Calculated properties

gaseous AlCl(NH2)2, name: diamidochloroaluminium / ωB97M-V//ωB97X-D3(BJ) / N 2p component of the MO emptied upon vertical ionization: 99 % / RMS radius of the orbital vacated by vertical ionization: 1.9 Å
CuAu-type In0.5Ga0.5As, sulfur-for-arsenic substitution, alternating In and Ga (001) planes (real alloy largely random), charge state +1 / r2SCAN meta-GGA (remark: such values missed their lab check; one k-point can split like atoms by about 0.3 eV) / As 3d core-electron binding energy shift ΔCEBE referenced to defect-free bulk (initial-state model, mean of 4 atoms at a distance of 4.0 Å from the defect centre): 0.26 eV / As 3d core-electron binding energy shift ΔCEBE referenced to defect-free bulk (initial-state model, mean of 4 atoms at a distance of 4.1 Å from the defect centre): 0.25 eV / As 3d core-electron binding energy shift ΔCEBE referenced to defect-free bulk (initial-state model, mean of 3 atoms at a distance of 4.3 Å from the defect centre): 0.24 eV
gas-phase reaction [Ca(OiPr)2]2 → 2 Ca(OiPr)2 / a collision-limit estimate on ωB97M(2)//PBE0-D3(BJ) (remark: not checked against measurements) / upper-limit estimate of log10(k∞ / s⁻¹) at T = 200 °C: -5.5 / upper-limit estimate of log10(k∞ / s⁻¹) at T = 300 °C: -0.7 / upper-limit estimate of log10(k∞ / s⁻¹) at T = 400 °C: 2.7
gaseous TiCl2(OMe)2, name: dichlorodimethoxotitanium / PBE0-D3(BJ)//ωB97X-D3(BJ) (remark: not checked against measurements) / vertical IE: 10.31 eV / adiabatic IE: 9.82 eV / vertical first electron affinity: 0.79 eV / EA (adiabatic): 1.59 eV / anion vertical detachment energy: 2.23 eV
the gas-phase dissociative ionization e⁻ + Zn(iPr)2 → Zn(iPr)⁺ + iPr + 2 e⁻ / B2GP-PLYP-D3(BJ)//ωB97X-D3(BJ) (remark: not checked against measurements) / 0 K thermochemical threshold energy: 9.17 eV
orthorhombic Re3B (Cmcm), r²SCAN geometry, a < c < b setting / r2SCAN+SOC / ballistic conductance per unit area across the (111) plane: 0.846 ×10¹⁵ S/m²
InGaZnO4 with an amorphous structure, O atom (bonded to 1 In and 3 Zn; 2.91 Å from the defect) at interstitial H (charge -1; as H on metal; nearest metals Zn at 1.6 Å, Ga at 1.9 Å, Zn at 2.7 Å, Zn at 3.0 Å and Zn at 3.6 Å) / r2SCAN meta-GGA (remark: not checked against measurements; a learned potential made the glass; usually not the lowest form at this charge; without the cell's charged background, about 0.2 eV higher per unit of positive charge; with the core hole its sign may differ) / initial-state chemical shift of the O 1s binding energy from its mean in the defect-free film: -0.15 eV / defect-induced initial-state shift in the O 1s binding energy of the same atom: -0.04 eV
non-crystalline Si3N4 with 4.3 surface NH2 and 4.3 surface NH per square nanometer, reaction N-H* + HfCp2Cl2 → N-Hf(C5H5)2Cl* + HCl (HfCp2Cl2 = dichlorobis(cyclopentadienyl)hafnium), surface cell area 1.16 nm² / rev-vdW-DF2//r2SCAN+rVV10 (remark: not checked against measurements; its edge-sharing tetrahedra may be unusually reactive; one patch of a glass that a learned potential made; the slab has a lower form) / ΔEr for non-interacting reactants going to non-interacting products: 0.53 eV
H-transfer step from adsorbed NH2 to the Rh(211) surface, NH2* → NH* + H* / rev-vdW-DF2 (remark: not checked against measurements) / energy of reaction with all species adsorbed separately: 0.19 eV
step from cyclo[CH(O)CHCHCHCH]* and O* (initial state) to cyclo[CCHCH(O)CHCH]* and OH* (final state) on the Ir(211) facet / rev-vdW-DF2 (remark: a much lower path may exist) / r(C···H) of the scissile bond in the transition structure: 1.45 Å / length of the forming H-O bond in the transition state: 1.16 Å / imaginary frequency of the transition state (magnitude, rigid slab): 1317 cm^-1 / transition-state net Bader charge of the adsorbate: -1.14 e / ZPE correction to the forward barrier: -0.17 eV
gas-phase ion-pair formation e⁻ + ZnEt(NHtBu) → Zn(NHtBu)⁻ + C2H5⁺ + e⁻ / PBE0-D3(BJ)//ωB97X-D3(BJ) (remark: not checked against measurements) / 0 K thermochemical threshold energy: 9.82 eV
vacancy of S in free-standing monolayer WS2 (2H) under 2% biaxial compression / HSE06 hybrid DFT (remark: such sites, shapes and spins missed their lab check) / total spin magnetisation (q = 0): 0.0 μ_B / total spin magnetisation (q = -1): 1 μ_B